Formula & Space group & Case & Theory & Result \\
\hline
Li2SiS3 & Cmc21 & P on S's site & r2SCAN+rVV10, against HSE06's band edges & defect's donor level, below the conduction-band bottom 3.21 eV; dopant's acceptor level above the valence-band top 1.72 eV; defect's deepest level, from the nearer band edge 1.72 eV \\
Cu$_{2}$AlRhO$_{4}$ & R-3m & H$_\text{i}$ & r2SCAN, against HSE06's band edges & defect's donor level, below the conduction-band bottom 1.56 eV; defect's acceptor level, above the valence-band top 2.07 eV; defect's deepest level, from the nearer band edge 1.20 eV \\
Ca$_{3}$Sb$_{2}$ & Pnma & Na$_\text{Ca}$ & r2SCAN+rVV10, against HSE06's band edges & defect's donor level, below the conduction-band bottom 1.34 eV \\
RbI$_{3}$ & Pnma & H$_\text{i}$ & r2SCAN+rVV10, against HSE06's band edges & defect's donor level, below the conduction-band bottom 1.46 eV; interstitial hydrogen's acceptor level above the valence-band top 1.48 eV; defect's deepest level, from the nearer band edge 1.12 eV \\
Cs$_{2}$KRhF$_{6}$ & Fm-3m & H$_\text{i}$ & r2SCAN+rVV10, against HSE06's band edges & defect's donor level, below the conduction-band bottom 2.21 eV; defect's acceptor level, above the valence-band top 2.77 eV; defect's deepest level, from the nearer band edge 2.21 eV \\
ZnAl2S4 & P1 & P on S's site & r2SCAN, against HSE06's band edges & defect's donor level, below the conduction-band bottom 2.69 eV; dopant's acceptor level above the valence-band top 1.76 eV; defect's deepest level, from the nearer band edge 1.70 eV \\
CsBaSb & Pnma & H$_\text{i}$ & r2SCAN+rVV10, against HSE06's band edges & defect's donor level, below the conduction-band bottom 1.04 eV; interstitial hydrogen's acceptor level above the valence-band top 0.85 eV; defect's deepest level, from the nearer band edge 0.85 eV \\
Ra$_{2}$SiS$_{4}$ & P2$_{1}$/m & P$_\text{S}$ & r2SCAN, against HSE06's band edges & defect's donor level, below the conduction-band bottom 3.09 eV; dopant's acceptor level above the valence-band top 1.78 eV; defect's deepest level, from the nearer band edge 1.78 eV \\
ZnSnP$_{14}$ & Pnma & H$_\text{i}$ & r2SCAN, against HSE06's band edges & defect's donor level, below the conduction-band bottom 0.48 eV; defect's acceptor level, above the valence-band top 1.40 eV; defect's deepest level, from the nearer band edge 0.48 eV \\
Pb$_{3}$(AsO$_{4}$)$_{2}$ & C2 & Tl$_\text{Pb}$ & r2SCAN, against HSE06's band edges & defect's donor level, below the conduction-band bottom 3.61 eV; dopant's acceptor level above the valence-band top 1.15 eV; defect's deepest level, from the nearer band edge 1.15 eV \\
AsPSe$_{3}$ & P2$_{1}$/c & H$_\text{i}$ & r2SCAN+rVV10, against HSE06's band edges & defect's donor level, below the conduction-band bottom 0.86 eV; interstitial hydrogen's acceptor level above the valence-band top 1.29 eV; defect's deepest level, from the nearer band edge 0.86 eV \\
Na$_{2}$CdCl$_{4}$ & Pbam & S$_\text{Cl}$ & r2SCAN+rVV10, against HSE06's band edges & defect's donor level, below the conduction-band bottom 3.80 eV; dopant's acceptor level above the valence-band top 2.22 eV; defect's deepest level, from the nearer band edge 2.22 eV \\
LaAgTe2 & P3m1 & Te vacancy & r2SCAN+rVV10, against HSE06's band edges & defect's donor level, below the conduction-band bottom 1.20 eV; distance of the deepest defect level from a band edge 0.69 eV \\
Li$_{3}$AlP$_{2}$ & Cmce & H$_\text{i}$ & r2SCAN, against HSE06's band edges & defect's donor level, below the conduction-band bottom 0.72 eV; defect's acceptor level, above the valence-band top 1.47 eV; defect's deepest level, from the nearer band edge 0.72 eV \\
KSbO2 & C2/c & interstitial H & r2SCAN, against HSE06's band edges & defect's donor level, below the conduction-band bottom 0.70 eV; interstitial hydrogen's acceptor level above the valence-band top 2.23 eV; defect's deepest level, from the nearer band edge 0.70 eV \\
BaCu$_{2}$Te$_{2}$ & Pnma & H$_\text{i}$ & r2SCAN+rVV10, against HSE06's band edges & defect's donor level, below the conduction-band bottom 1.11 eV; interstitial hydrogen's acceptor level above the valence-band top 0.45 eV; defect's deepest level, from the nearer band edge 0.45 eV \\